Calculated properties

* NiAs-type CrTe(112̄0) surface, 6.2 Å film: WC (remark: doubtful: it includes the strain energy of another functional's geometry) surface energy γ 0.70 J m⁻²
* ZrTi₂O(100) surface (space group No. 65), 11.7 Å film: PET-OMAD-S (machine-learned potential) surface energy γ 1.68 J m⁻²
* WMoGeSi3 (space group Amm2), (010) surface, 6.8 Å film: SevenNet-l3i5 (machine-learned potential) surface energy γ 1.52 J m⁻²
* VSn2 (space group Fddd), (010) surface, 7.1 Å film: PET-OMat-S (machine-learned potential) surface energy γ 0.97 J m⁻²
* GeSn₂N₄(010) surface (space group No. 11), 5.0 Å film: DFT-PBEsol surface energy γ 1.76 J m⁻²
* InGaPAs (space group Pmn21), (100) surface, 8.3 Å film: SevenNet-l3i5+D3(BJ) (machine-learned potential) surface energy γ 0.81 J m⁻²
* orthorhombic perovskite BaZrS₃(100) surface, 14.2 Å film: PET-OMat-S (machine-learned potential) surface energy γ 0.44 J m⁻²
* PtNiGeSi(110) surface (space group No. 25), 9.5 Å film: WC (remark: doubtful: it includes the strain energy of another functional's geometry) surface energy γ 0.73 J m⁻²
* Ge₃SSeTe(112̄0) surface (space group No. 156), 7.9 Å film: SevenNet-l3i5 (machine-learned potential) (remark: doubtful: the cells may differ in a second way, such as a distortion that only some of them made, so their differences needn't come from the stated change) surface energy γ 0.17 J m⁻²
* tetragonal TlInSe₂(101) surface (space group No. 140), 5.2 Å film: DFT-PBEsol surface energy γ 0.24 J m⁻²
* MnFeNi(112̄0) surface (space group No. 156), 3.7 Å film: DFT-PBE (remark: doubtful: it includes the strain energy of another functional's geometry) surface energy γ 2.80 J m⁻²
* ordered Ga₀.₄Al₀.₆Sb(100) surface (space group No. 44), 4.4 Å film: DFT-PBEsol surface energy γ 0.52 J m⁻²
* PtPdGe2 (space group Pmn21), (010) surface, 5.8 Å film: PET-OMat-S (machine-learned potential) surface energy γ 1.13 J m⁻²
* wurtzite CuCl (space group P63mc), (10-10) surface, 6.6 Å film: DFT-PBE surface energy γ 0.03 J m⁻²
* Ag3PS4 (space group Pmn21), (100) surface, 3.8 Å film: DFT-PBEsol surface energy γ 0.44 J m⁻²
* SnOS (space group P213), (001) surface, 5.7 Å film: MACE-MPA-0 (machine-learned potential) surface energy γ 0.32 J m⁻²